Simulation summary

We ran AM05 on TiTaN2 (P-3m1) and found that its density of electronic states g(E) within roughly 0.2 eV on either side of the Fermi level is 0.537 states/eV per atom and its avg. Fermi velocity vF is 3.581 10⁵ m/s. When AgCuSn2 (P-3m1, No. 164) is calculated with DFT-PBE, the density of electronic states g(E) within roughly 0.2 eV on either side of the Fermi level is 0.337 states/eV per atom and the avg. Fermi velocity vF is 10.70 10⁵ m/s. When Cu3AsS4 (I-42m, No. 121) is calculated with optB88-vdW (remark: doubtful), the density of electronic states g(E) within roughly 0.2 eV on either side of the Fermi level is 0.172 states/eV per atom. When SiTaC2 (R-3m) is calculated with DFT-PBEsol, the density of electronic states g(E) within roughly 0.2 eV on either side of the Fermi level is 0.259 states/eV per atom, the avg. Fermi velocity vF is 6.715 10⁵ m/s, the G_VRH is 183.7 GPa, the Young's modulus (Voigt–Reuss–Hill average) is 455.7 GPa, the elastic tensor component C11 is 599.2 GPa and the elastic tensor component C12 is 171.6 GPa. When TaMoCAs (P3m1, No. 156) is calculated with DFT-PBE, the density of electronic states g(E) within roughly 0.2 eV on either side of the Fermi level is 0.383 states/eV per atom and the avg. Fermi velocity vF is 3.094 10⁵ m/s. We ran DFT-PBEsol on anti-CdI2-type silver(I) oxide (on the lattice of Ag2F) and found that its density of electronic states g(E) within roughly 0.2 eV on either side of the Fermi level is 0.857 states/eV per atom and its avg. Fermi velocity vF is 2.440 10⁵ m/s. When Lu (lutetium) (P6_3/mmc, No. 194) is calculated with DFT-r2SCAN, the density of electronic states g(E) within roughly 0.2 eV on either side of the Fermi level is 1.649 states/eV per atom, the avg. Fermi velocity vF is 3.022 10⁵ m/s, the free-carrier plasma energy averaged over all directions is 4.110 eV, the ħω_p,ab is 3.435 eV, the Drude plasma energy ħω_p along the c axis is 5.204 eV and the ρ0λ averaged over transport directions is 10.12 10⁻¹⁶ Ω m². We ran DFT-PBE on NaAu (sodium auride) (Fd-3m, No. 227) (on the lattice of NaIn) and found that its density of electronic states g(E) within roughly 0.2 eV on either side of the Fermi level is 0.350 states/eV per atom and its avg. Fermi velocity vF is 6.498 10⁵ m/s. We ran vdW-DF-C09 on Pt2Si (diplatinum silicide) (I4/mmm, No. 139) (+1.5% uniaxial strain along [100]) and found that its density of electronic states g(E) within roughly 0.2 eV on either side of the Fermi level is 0.252 states/eV per atom, its avg. Fermi velocity vF is 10.53 10⁵ m/s, its strain energy is 1.565 meV/atom and its tension-positive uniaxial stress is 2.014 GPa. We ran DFT-r2SCAN on AlB2-type titanium diboride (P6/mmm, No. 191) and found that its density of electronic states g(E) within roughly 0.2 eV on either side of the Fermi level is 0.129 states/eV per atom, its free-carrier plasma energy averaged over all directions is 3.700 eV, its ħω_p,ab is 3.790 eV, its Drude plasma energy ħω_p along the c axis is 3.514 eV, its ρ0λ averaged over transport directions is 22.92 10⁻¹⁶ Ω m² and its basal-plane ρλ is 21.09 10⁻¹⁶ Ω m². We ran DFT-PBEsol on antiperovskite Ni3CdC and found that its density of electronic states g(E) within roughly 0.2 eV on either side of the Fermi level is 0.816 states/eV per atom, its free-carrier plasma energy averaged over all directions is 3.438 eV and its ρ0λ averaged over transport directions is 11.65 10⁻¹⁶ Ω m². When TaNb2N3 (P-62m) (on the lattice of TaW2N3) is calculated with DFT-r2SCAN, the density of electronic states g(E) within roughly 0.2 eV on either side of the Fermi level is 0.051 states/eV per atom. When WC-type zirconium monosulfide (P-6m2, No. 187) is calculated with optB88-vdW, the density of electronic states g(E) within roughly 0.2 eV on either side of the Fermi level is 0.128 states/eV per atom. When hexagonal molybdenum phosphide is calculated with DFT (LDA), the density of electronic states g(E) within roughly 0.2 eV on either side of the Fermi level is 0.388 states/eV per atom and the avg. Fermi velocity vF is 6.241 10⁵ m/s. When gamma-CuTi-type ZrAg is calculated with DFT-PBEsol, the density of electronic states g(E) within roughly 0.2 eV on either side of the Fermi level is 0.562 states/eV per atom, the avg. Fermi velocity vF is 4.781 10⁵ m/s, the free-carrier plasma energy averaged over all directions is 4.625 eV, the ħω_p,ab is 4.742 eV, the Drude plasma energy ħω_p along the c axis is 4.380 eV and the ρ0λ averaged over transport directions is 12.57 10⁻¹⁶ Ω m². We ran WC on hexagonal tantalum diboride (+1.8% shear strain between [1-100] and [0001]) and found that its density of electronic states g(E) within roughly 0.2 eV on either side of the Fermi level is 0.322 states/eV per atom and its avg. Fermi velocity vF is 8.861 10⁵ m/s.